Simulation summary

S₆SeSn₄Te [Pm, #6] by LDA (remark: doubtful: it includes the strain energy of another functional's geometry) → energy of mixing from Sn2S3Se and Sn2S3Te in the Pmn21 structure 1.189 meV/atom